DFT results

Within MS-PBEl, hexagonal RbKNaAs (P6<sub>3</sub>mc) is found to have a volume of 36.3 Å^3/atom.
monoclinic Ga<sub>3</sub>GeCN<sub>3</sub> (Pm) (pressure: 3 GPa) was studied in r²SCAN+D3(BJ)-ATM, where its min. optical phonon freq. at Γ (imag. as negative) equals 142.5 cm^-1, its average electronic part of the relative permittivity equals 5.827 and its orientationally averaged refractive index in the long-wavelength limit equals 2.414.
hexagonal NaGeAs (P6<sub>3</sub>mc) was studied in AM05, where its formation energy from the elements equals -0.25 eV atom⁻¹.
Within PET-OMat-S (machine-learned potential), tetragonal ordered HfSb<sub>0.75</sub>As<sub>0.25</sub>Bi (I4mm) is found to have a volume of 25.9 Å^3/atom.
HfAuZn2 (F-43m) (on the lattice of HfPdZn2) was studied in HSE06, where its computed band gap E<sub>g</sub> equals 0.00 eV.
Within HSE06, cubic CdRh<sub>2</sub>In (Fm-3m) (remark: without LO-TO splitting) is found to have a highest phonon wavenumber at q = 0 (without LO–TO splitting) of 190 cm^-1.
Within r²SCAN+rVV10, tetragonal CuCoPd<sub>2</sub>As<sub>2</sub> (P-4m2) is found to have a mean density of states in a window of roughly ±0.2 eV centred on E<sub>F</sub> of 0.519 states/eV per atom, a spin polarization P close to the Fermi level of 26.85 % and a highest spin magnetic moment among all atomic sites of 1.061 Bohr magnetons.
rhombohedral RbTlS (R3m) was studied in PBEsol, where its computed band gap E<sub>g</sub> equals 1.49 eV.